DFT results

| formula | symmetry | system | functional | remark | result |
|---|---|---|---|---|---|
| orthorhombic Ta$_{5}$Mn | Cmmm | - | DFT-r2SCAN | - | density of states within about 0.2 eV of the Fermi level 0.973 states/eV per atom |
| SrSnZr2O6 | R3 | at 4 GPa | DFT-r2SCAN | - | calculated band gap 3.1 eV |
| Cs4NiPtSe4 | Cm | - | SevenNet-l3i5 (machine-learned potential) | - | shear modulus (Hill average) 8.81 GPa; Young's modulus (Hill average) 22.96 GPa; Poisson's ratio (Hill average) 0.303; longitudinal speed of sound in a polycrystal 2.421 km/s; transverse speed of sound in a polycrystal 1.286 km/s; elastic Debye temperature 131.6 K |
| triclinic C$_{23}$H$_{6}$F$_{10}$O$_{2}$S$_{2}$ | P$\bar{1}$ | P = 1 GPa | r2SCAN+D3(BJ) | doubtful: the cell isn't fully relaxed | mean electron effective mass 5.72 electron masses |
| trigonal Pd$_{3}$Ta$_{2}$S$_{8}$ | P$\bar{3}$m1 | - | r2SCAN+D3(BJ) | - | mean electron effective mass 1.28 electron masses |
| CaCoNiSi2 | I-4m2 | - | SCAN | - | density of states within about 0.4 eV of the Fermi level 0.605 states/eV per atom |
| cubic BaCaTaNbO$_{6}$ | F$\bar{4}$3m | uniaxial strain ε = +1% along [001] | optB88-vdW | - | density of states within about 0.2 eV of the Fermi level 0.284 states/eV per atom; energy relative to the unstrained cell 1.206 meV/atom; uniaxial stress, positive in tension 2.992 GPa |
| monoclinic Zr$_{2}$TiMoN$_{4}$ | P2/m | biaxial ε$_{∥}$ = +3%, (100) plane | DFT-PBEsol | - | volume 11 Å³ per atom |
| IrCo2Ni2 | C2/m | - | DFT-PBEsol | - | volume 11 Å³ per atom |
| tetragonal Pd$_{6}$AuCu | P4/mmm | - | DFT-PBEsol | - | bulk modulus 197 GPa |
| rhombohedral CsCl$_{3}$ | R$\bar{3}$m | - | DFT-r2SCAN | - | volume 49 Å³ per atom |
| monoclinic Hf$_{2}$Se$_{3}$ | C2/m | - | DFT-PBEsol | - | volume 22 Å³ per atom |
| tetragonal MnCu$_{5}$P | P4/mmm | - | DFT-r2SCAN | - | density of states within about 0.2 eV of the Fermi level 0.380 states/eV per atom; spin polarisation near the Fermi level -11.06 %; largest spin moment on one atom 4.071 μB |
| trigonal SnPt$_{2}$S$_{4}$Se$_{2}$ | P3m1 | +1.5% equibiaxial strain in (0001), other strain components zero | r2SCAN+D3(BJ) | - | calculated smallest direct gap 1.083 eV |
| trigonal Pt$_{2}$Cu$_{4}$Al$_{9}$ | P$\bar{3}$m1 | - | SevenNet-0 (machine-learned potential) | - | bulk modulus 118 GPa |
| orthorhombic SnSiO$_{4}$ | Cmmm | - | DFT-PBEsol | - | lowest optical phonon at the zone centre (negative if imaginary) 135.0 cm⁻¹; mean electronic relative permittivity 4.080; long-wavelength refractive index (mean over directions) 2.020 |